Simulation summary

Crystal & Space group & System & experimental value & Theory & Remark & Electron band mass [mₑ] \\
\hline
In$_{2}$AlAs$_{3}$ & Pm & uniaxial ε_[100] = +2.4%, ε$_{⊥}$ = 0 & - & r2SCAN meta-GGA & - & 0.05 \\
CdMnSe$_{2}$ & Cm & +0.75% uniaxial deformation along [001] & - & r2SCAN meta-GGA & - & 0.18 \\
InYAl$_{2}$N$_{4}$ & P-42m & - & - & DFT (PBE) & - & 0.22 \\
InNbO$_{4}$ (indium niobate) & P-4m2 & at 4 GPa & - & r2SCAN meta-GGA & doubtful & 0.72 \\
Y$_{2}$ScInN$_{4}$ & Cm & - & - & DFT (PBEsol) & - & 0.37 \\
cubic cesium tin bromide & Pm-3m & -2% uniaxial deformation along [110] & - & DFT (PBE) & - & 0.14 \\
P$_{2}$Se$_{5}$ (phosphorus pentaselenide) & Fdd2 & (100) biaxial strain, ε = -2.4% & - & optB88-vdW & - & 1.23 \\
In$_{2}$GaAlS$_{6}$ & P-6m2 & - & - & PBEsol+D3(BJ)-ATM & - & 0.11 \\
Sc2In3AlN6 & Cm & -3.6% biaxial strain in the (001) plane & - & DFT (PBE) & - & 0.19 \\
Pb$_{3}$TiZr$_{2}$O$_{9}$ & Cmmm & at 12 GPa & - & r2SCAN meta-GGA & - & 0.82 \\
matlockite (PbFCl) & - & at 2 GPa & - & r2SCAN meta-GGA & - & 0.42 \\
YB$_{3}$O$_{6}$ (yttrium metaborate) & Ibam & (100) biaxial strain, ε = +2.4% & - & r2SCAN meta-GGA & - & 1.08 \\
CdMg$_{3}$SSe$_{3}$ & R3m & - & - & DFT (PBEsol) & - & 0.18 \\
rutile tin dioxide & - & +3% uniaxial deformation along [001] & unstrained SnO2 (P42/mnm): electron mass 0.3 m_e (density-of-states) & MS2 & - & 0.17 \\
Mg$_{2}$Zn$_{3}$O$_{5}$ & R-3m & +2% uniaxial deformation along [11-20] & - & DFT (PBE) & - & 0.24 \\
Y4AsO4Cl & P2/m & -0.5% uniaxial strain along [010] & - & DFT-LDA & - & 0.62 \\
HfZrO$_{4}$ (HZO) & P2$_{1}$/m & - & - & DFT (PBEsol) & - & 0.85 \\
HfSi$_{3}$O$_{8}$ & C2/m & - & - & DFT (PBEsol) & - & 0.85 \\
Al2PAs & P3m1 & +3% uniaxial strain along [0001], other dimensions held & - & DFT-LDA & - & 0.32 \\
Al$_{2}$AsSb & P-4m2 & (001) biaxial strain, ε = +1% & - & revPBE & - & 0.10 \\
HgZn$_{3}$S$_{2}$Se$_{2}$ & Cm & - & - & r2SCAN meta-GGA & - & 0.12 \\
Mg$_{2}$PBr & R3m & - & - & r2SCAN+D3(BJ) & - & 0.24 \\
PAsO$_{4}$ & Pnma & (100) biaxial strain, ε = -2% & - & DFT-LDA & - & 1.20 \\
SnGe$_{5}$O$_{3}$Se$_{3}$ & - & 2D sheet & - & DFT (PBE) & - & 1.41 \\
Sc$_{2}$GaAlS$_{6}$ & Cm & - & - & mBJ & - & 0.59 \\
WS2 & P63/mmc & -0.75% uniaxial strain along [1-100] & - & GLLB-SC & doubtful & 0.51 \\
Sn$_{2}$S$_{3}$Se & Imm2 & -1.2% uniaxial deformation along [100] & - & DFT (PBEsol) & - & 0.36 \\
Li$_{2}$MnO$_{2}$F & Cc & +2% biaxial (001) strain at constant perpendicular cell length & - & DFT (PBEsol) & - & 0.64 \\
LaYAl2Se6 & R32 & - & - & DFT (PBEsol) & - & 0.78 \\
HfSi$_{5}$Ge$_{6}$ & P3m1 & - & - & r2SCAN meta-GGA & doubtful: the gap is so narrow that the bands may be inverted & 0.62 \\
SnWS$_{5}$ & C2 & sheared by +3% between the [010] and [100] axes & - & DFT (PBEsol) & doubtful: the cells may differ in a second way, such as a distortion that only some of them made, so their differences needn't come from the stated change & 0.63 \\
ZrTiO$_{4}$ (zirconium titanate) & P-4m2 & at 5 GPa & - & DFT (PBE) & doubtful & 1.01 \\